First-principles data

According to MACE-MPA-0 (machine-learned potential), CsRb3OBr2 (Immm, no. 71) (remark: doubtful: the cell and its end members may not have kept one structure) has an energy of mixing from Rb4OBr2 and Cs4OBr2 in the I4/mmm structure of 17.41 meV/atom.